Simulation summary

Within LAK on r2SCAN geometries, a Ga atom (bonded to 5 O; to 4 O without the defect; 3.60 Å from the defect) at an O vacancy holding one H (charge +1; as H on metal; the missing O was bonded to 2 In and 1 Zn; nearest metals Zn at 2.1 Å, In at 2.1 Å, In at 2.1 Å, Ga at 3.0 Å and Zn at 3.5 Å) in a-InGaZnO₄ (cooling rate 3 K/ps) (remark: such values missed their lab check; a learned potential made the glass) is found to have a quadrupole coupling C_Q of ⁷¹Ga of 18.8 MHz.